Simulation summary

Crystal  Space group  Functional  Remark  Alloy formation enthalpy from the I-4 parent compounds CuInSiSe4 and CuInGeSe4 [meV/atom]
monoclinic In2Cu2SiGeSe8  C2, no. 5  LDA  doubtful: it includes the strain energy of another functional's geometry  1.545